Computed values

compound  space group  case  method  result
Cu2AgNi3O6  C2/m  -  DFT-PBEsol  calculated density 7.266 g/cm^3; mean nearest-neighbour distance 1.990 Å; a-axis length 5.136 Å; cell parameter along the b axis 8.576 Å; lattice parameter c 5.624 Å; β angle of the conventional unit cell 110.7 degrees
cubic ZrC  -  (110) in-plane biaxial strain of -1.5%  DFT (LDA)  calculated VBM–CBM gap 0.00 eV